Calculated properties

crystal	space group	system	functional	remark	average electron effective mass [m_e]
lead scandium niobate	C2/m, monoclinic	-	mBJ	-	0.96
Pb2LaTaO6	C2/m, monoclinic	-	DFT (r2SCAN)	-	0.38
InGa6P3As4	R3m	+1% biaxial strain in the (0001) plane	DFT (r2SCAN)	-	0.12
CaWS4	P2/c, monoclinic	-	mBEEF	-	1.31
In2GaSe2S	P3m1, trigonal	+3.6% shear strain between [1-100] and [0001]	r2SCAN+D3(BJ)	-	0.14
C18H4F4N4S4	P-1, triclinic	at 4.5 GPa	DFT (LDA)	-	1.45
Cd2SSe	P3m1, trigonal	+2.25% shear strain between [11-20] and [1-100]	DFT (r2SCAN)	-	0.12
Sn2GeZnO4	Pm, monoclinic	-	rVV10	-	0.42
KBa2O6I	R-3, rhombohedral	-	GAM	-	0.62
CaSnCl4	C2/m, monoclinic	-	r2SCAN-L	-	0.92
LuZrNO2	Imma	-	DFT (r2SCAN)	-	0.42
TeSO4	C2/c, monoclinic	at 2 GPa	HSE06+D3	doubtful	1.44
K2Cu2TiSe4	C222, orthorhombic	-	DFT (PBEsol)	-	0.76
MgAl2O4	Cmcm	-	DFT (r2SCAN)	-	0.38
orthorhombic BaCu2Se2	-	+2.4% biaxial strain in the (001) plane	DFT (PBEsol)	-	0.12
Zr2Mo3WO16	P1, triclinic	+0.5% biaxial strain in the (001) plane	DFT (r2SCAN)	-	1.83
Cd3MgZn2Se5Te	Cm, monoclinic	+0.75% shear strain between [100] and [010]	DFT (r2SCAN)	-	0.12
AgBGeO4	I-4, tetragonal	-	DFT (r2SCAN)	-	0.40
AgCN	R3m	+1% biaxial strain in the (11-20) plane	DFT (LDA)	doubtful: it relaxed to a cell whose proportions differ from the given one's by over 8%	0.50
GeSc2Te4	I-4m2, tetragonal	-	r2SCAN+rVV10	-	0.44
KBiHf2O6	R3, rhombohedral	-	DFT (PBEsol)	-	0.51
YGaBr6	Fm-3m, cubic	-	LAK	-	0.30
Ag3AsSe3	R3c, rhombohedral	-	mBJ	-	0.46
2H-YCuO2	P63/mmc, hexagonal	+1.2% biaxial strain in the (10-10) plane	LAK	doubtful	0.76
Rb2Ag2HfSe4	C222, orthorhombic	-	rMS-RPBEl	-	0.36
Cd6S4SeTe	Cm	-	DFT (r2SCAN)	-	0.13
InGaTe2	P3m1, trigonal	-	r2SCAN+D3(BJ)	doubtful	0.10
KTlPb2Br6	R3, rhombohedral	-	DFT (LDA)	-	0.59
C2N2O6S2	C2/c, monoclinic	at 4.5 GPa	rVV10	doubtful: the cell isn't fully relaxed	2.43
Sb7PS12	Pm, monoclinic	-	r2SCAN+D3(BJ)	-	0.59
CsRb3S2	P-4m2	-	vdW-DF-C09	-	0.32
Cs3RbSe2	I-42d, tetragonal	-	DFT (r2SCAN)	-	0.34